Computed values

Compound  Symmetry  Method  Remark  Energy of mixing from YVSe4 and LuVSe4 in the I41/a structure [meV/atom]
YLuV2Se8  I-4  SevenNet-l3i5 (machine-learned potential)  doubtful: the cell and its end members may not have kept one structure  0.566